DFT results

Q: What does GGA-PBEsol give for monoclinic Ta9Ir intermetallic [No. 12]?
A: The mean first-shell distance at the Ta site is 2.961 Å.

Task: estimate the LDA result for cubic Sr2FeZnO6 (strontium iron zinc oxide) [No. 225] (at 9 GPa).
Answer: total magnetic moment per atom 0.40 μB/atom

Task: estimate the LDA result for AsCl5 [C2/m] (at 1 GPa).
Answer: computed band gap 0.90 eV

Task: estimate the rMS-RPBEl result for TiTa2Mo [P4/mmm].
Answer: volume 17.1 Å3/atom

Q: What does HSE give for monoclinic Pd3Se4 (palladium selenide) [No. 12] (-1.5% uniaxial strain along [100], other dimensions held)?
A: The density of states within about 0.2 eV of the Fermi energy is 0.334 states/eV per atom.

Q: What does EAM (force field) give for monoclinic Fe2Co5Ni5 intermetallic [No. 12] (-0.5% biaxial strain in the (010) plane)?
A: The volume is 11.1 Å3/atom.

Task: estimate the optB88-vdW result for γ-GaSe [R3m] (+1.5% uniaxial strain along [11-20], other dimensions held).
Answer: conduction-band effective mass 0.12 m_0
Experiment gives unstrained GaSe (hexagonal, P63/mmc) an electron mass of 0.5 m_e (in the basal plane).

Task: estimate the r²SCAN result for monoclinic TaWV2C4 (tantalum tungsten vanadium carbide) [No. 12].
Answer: volume 9.9 Å3/atom

Task: estimate the LDA result for cubic K2SnBr6.
Answer: computed band gap 0.92 eV

Q: What does GGA-PBEsol give for monoclinic Ni2CoAuSe8 (nickel cobalt gold selenide) [No. 12] (remark: doubtful: it relaxed to a cell whose proportions differ from the given one's by over 8%)?
A: The density of states within about 0.4 eV of the Fermi energy is 0.488 states/eV per atom.

Task: estimate the r²SCAN+D3(BJ) result for monoclinic S2 Sb6 Se2 Te5 [No. 12].
Answer: computed band gap 0.37 eV

Q: What does r²SCAN give for Zr3Ga3Al2 [Pmmm]?
A: The enthalpy of formation is -0.55 eV per atom.

Q: What does GGA-PBEsol give for B2 VRu [No. 221] (started as P4/mmm)?
A: The compression modulus is 276 GPa.

Q: What does rVV10 give for triclinic C13H6Te12 [No. 2]?
A: The volume is 20.8 Å3/atom.

Q: What does r²SCAN give for monoclinic ordered LaSc1.5Ga0.5N3 [No. 6]?
A: The conduction-band effective mass is 0.30 m_0.

Q: What does rSCAN give for trigonal RuNi3Co2 intermetallic [No. 156]?
A: The computed band gap is 0.00 eV.

Q: What does HSE give for tetragonal Mg2AuInS4 (magnesium gold indium sulfide) [No. 121] (+1% biaxial strain in the (001) plane)?
A: The volume is 23.5 Å3/atom.

Task: estimate the r²SCAN+SOC result for pyrochlore-type La2Zr2O7 (+2.4% biaxial strain in the (111) plane, other dimensions held) (remark: doubtful).
Answer: conduction-band effective mass 1.09 m_0

Q: What does LDA give for tetragonal Li2MgSnS4 (lithium magnesium tin sulfide) [No. 82]?
A: The computed minimum direct band gap is 2.316 eV.

Q: What does r²SCAN give for monoclinic YWAs3 (yttrium tungsten arsenide) [No. 11] (-0.5% biaxial strain in the (001) plane)?
A: The a-axis length is 7.327 Å, the unit-cell parameter b is 4.256 Å, the cell parameter along the c axis is 10.08 Å, the theoretical density is 5.516 g cm⁻³, the average nearest-neighbor distance is 2.494 Å and the smallest first-neighbour distance of tungsten is 2.359 Å.

Q: What does GGA-PBEsol give for VMnFeIn [F-43m] (remark: doubtful)?
A: The volume is 13.0 Å3/atom.

Task: estimate the r²SCAN result for Ti2Mo2CN [Imm2] (-1.5% biaxial strain in the (100) plane).
Answer: distance from Ti to its farthest first-shell neighbor 2.120 Å and lattice strain Δd/d0 of the (100) planes 1.373 %

Task: estimate the r²SCAN result for trigonal In2Si7 (indium silicide) [No. 162].
Answer: volume 18.0 Å3/atom

Task: estimate the GGA-PBEsol result for monoclinic Na4TiVF10 (sodium titanium vanadium fluoride) [No. 12].
Answer: average of the 6 shortest interatomic distances from the Na site 2.396 Å

Task: estimate the rev-vdW-DF2 result for a sheet of TaS2 (remark: without LO-TO splitting).
Answer: highest-frequency Γ mode without LO–TO splitting 369 cm-1

Q: What does GGA-PBEsol give for orthorhombic Mg2ZrTaN4 (magnesium zirconium tantalum nitride) [No. 74] (Imma order with 62% unlike pairs)?
A: The volume is 10.6 Å3/atom.

Task: estimate the HSE result for rhombohedral Al1 Ga1 In1 Sc1 Se6 [No. 146].
Answer: enthalpy of formation -0.94 eV per atom

Q: What does r²SCAN give for 4H-SnS2 [P63mc] (-2% uniaxial strain along [11-20])?
A: The photon energy at which the absorption coefficient reaches 10 μm⁻¹ is 3.174 eV, the reflectivity R(λ = 589 nm) is 23.76 %, the n(589 nm) is 2.902, the extinction coefficient k at 589 nm is 0.010, the n(193 nm) is 2.686 and the extinction coefficient k at 193 nm is 2.243.
When unstrained SnS2 (P-3m1) is measured, the refractive index is 2.85 (in the basal plane).

Q: What does rSCAN give for WZrSe4 [Cmm2]?
A: The density of states within about 0.2 eV of the Fermi energy is 0.445 states/eV per atom.

Task: estimate the PET-OMat-S (machine-learned potential) result for NaAgBaCoV2O8 [P3m1] (remark: without LO-TO splitting).
Answer: highest-frequency Γ mode without LO–TO splitting 861 cm-1

Q: What does MACE-MPA-0 (machine-learned potential) give for BeCdSnPbP4 [I-4]?
A: The enthalpy of formation is -0.05 eV per atom.

Q: What does GGA-PBEsol give for tetragonal TiRhCu2 intermetallic [No. 139] (+1.5% uniaxial strain along [100])?
A: The density of states within about 0.2 eV of the Fermi energy is 0.416 states/eV per atom, the Fermi-surface average of vF is 3.841 10⁵ m/s, the strain energy per atom is 1.004 meV atom⁻¹ and the uniaxial stress (tension positive) is 1.927 GPa.